crystal, space group, system, theory, remark, defect formation energy [eV]
orthorhombic La2Ru5Si4, Fmmm, "Si_{i}^×, relative to the pure elements, supercell of 33 atoms", PBEsol, -, 1.30
tetragonal Cs2RuCl2Br4, I4/mmm, "Vac_{Cl}^×, relative to the pure elements, supercell of 36 atoms", r2SCAN, -, 1.97
tetragonal HfRh2Zn, P4/mmm, "Vac_{Hf}^×, relative to the pure elements, supercell of 32 atoms", r2SCAN+D3(BJ)+SOC, doubtful: it includes the strain energy of another functional's geometry, 4.34
cubic CaLaAuGe, F-43m, "Ge_{i}^×, relative to the pure elements, supercell of 32 atoms", PBEsol, -, 1.51
monoclinic In2Ga3P4As, Cm, "Vac_{In}^× (next to 4 P), relative to the pure elements, supercell of 30 atoms", r2SCAN+rVV10+SOC, doubtful: it includes the strain energy of another functional's geometry, 4.42
Bi2STeI2, -, "S_{Te}^× in a sheet, relative to the pure elements, supercell of 36 atoms", MS-B86bl, doubtful: it includes the strain energy of another functional's geometry, -0.13
orthorhombic Rb2GeAs2, Ibam, "Vac_{Rb}^×, relative to the pure elements, supercell of 30 atoms", r2SCAN, -, 2.12
trigonal CsPbBiCl6, P312, "Cs_{i}^×, relative to the pure elements, supercell of 27 atoms", PBEsol, doubtful, -0.87
tetragonal MgAl2Se4, I-4, "Se_{i}^×, relative to the pure elements, supercell of 56 atoms", PBEsol, -, 1.47
Rb2MgMnF6, P4/mmm, "neutral Mn interstitial, 30-atom cell, from the pure elements", r2SCAN, not the ground state, 6.54
trigonal Pt3Au2, P-3m1, "Vac_{Au}^×, supercell size: 35 atoms, chemical potential limit: Au-rich", OFR2, doubtful: it includes the strain energy of another functional's geometry, 0.69
W2Ir9Pt, P4/mmm, "neutral W vacancy, 48-atom cell, from the pure elements", GAM, doubtful: it includes the strain energy of another functional's geometry, 3.52
orthorhombic CsUTiTe5, Pmma, "Vac_{Cs}^×, relative to the pure elements, supercell of 32 atoms", r2SCAN, doubtful: it includes the strain energy of another functional's geometry, 3.09
InGa3TeSe3, P1, "neutral Ga vacancy (site 1 of 6), 32-atom cell, from the pure elements", optB88-vdW, doubtful: it includes the strain energy of another functional's geometry, 1.68
gamma-vanadium dihydride, Fm-3m, "O_{i}^×, supercell size: 24 atoms, chemical potential limit: V-rich", PBEsol, -, -0.97
Ca2AuGa, P4/mmm, "neutral Ca vacancy, 32-atom cell, from the pure elements", SevenNet-0 (machine-learned potential), -, 1.02
Fe4TiSi3, P4/mmm, "neutral Si-on-Ti antisite, 32-atom cell, from the pure elements", HSE06, doubtful: it includes the strain energy of another functional's geometry, 1.62
Sc6PtSn2, P31m, "neutral Sc vacancy (13-fold site), 27-atom cell, from the pure elements", r2SCAN-L, doubtful: it includes the strain energy of another functional's geometry, 1.65
cubic Lu4Rh7Ge6, Im-3m, "Vac_{Rh}^× (6-fold site), relative to the pure elements, supercell of 34 atoms", PBEsol, -, 3.53
MgLaSn, P63/mmc, "neutral Mg vacancy, 36-atom cell, from the pure elements", HSE06, doubtful: it includes the strain energy of another functional's geometry, 0.90
RhCuAl2, Fm-3m, "neutral Rh vacancy, 32-atom cell, from the pure elements", HSE06, doubtful: it includes the strain energy of another functional's geometry, 2.60
hexagonal Ca2PdCuP2, P-6m2, "Vac_{Ca}^×, relative to the pure elements, supercell of 24 atoms", AM05, doubtful: it includes the strain energy of another functional's geometry, 4.09
In2PSb, Ima2, "neutral Sb vacancy (site 2 of 2), 32-atom cell, from the pure elements", PET-MAD-S 1.6 (machine-learned potential), -, 1.91
monoclinic WMo3S2Te6, Cm, "Vac_{Mo}^× (site 3 of 3), relative to the pure elements, supercell of 24 atoms", OFR2, doubtful: it includes the strain energy of another functional's geometry, 3.15
hexagonal CdO (cadmium oxide), P63mc, "O_{i}^×, supercell size: 32 atoms, chemical potential limit: O-rich", PBEsol, -, 1.41
cubic Ca6GeO8, Fm-3m, "Li_{i}^×, relative to the pure elements, supercell of 30 atoms", PET-OMat-S (machine-learned potential), -, -0.43
Ga4N2AsSb, P-4m2, "neutral Ga-on-Sb antisite, 32-atom cell, from the pure elements", PBEsol, doubtful, -0.62
tetragonal Mg4GaSn3, P4/mmm, "Ga_{Mg}^× (13-fold site), relative to the pure elements, supercell of 32 atoms", r2SCAN, -, 0.56
GaAl2N3, I-4m2, "neutral Ga-on-N antisite (next to 2 Al and 2 Ga), 54-atom cell, from the pure elements", r2SCAN, -, 9.42
triclinic CsSnFBr2, P-1, "Br_{i}^×, relative to the pure elements, supercell of 30 atoms", PBEsol, doubtful: it relaxed to a cell whose proportions differ from the given one's by over 8%, 0.89
rhombohedral In3Ga5As8, R3m, "Vac_{As}^× (site 6 of 8), relative to the pure elements, supercell of 48 atoms", PBEsol, "doubtful: the cells may differ in a second way, such as a distortion that only some of them made, so their differences needn't come from the stated change", 3.02
Bi3SbS2Te4, P1, "neutral Te vacancy (next to 1 Bi and 2 Sb), 30-atom cell, from the pure elements", PET-OMat-S+D3(BJ) (machine-learned potential), -, 1.64